* SnSi3Ge4 (space group No. 215): DFT-PBE Voigt–Reuss–Hill shear modulus 47.81 GPa, Young's modulus E in the Hill approximation 115.0 GPa, elastic constant C11 113.0 GPa, elastic constant C12 40.31 GPa, elastic constant C44 57.46 GPa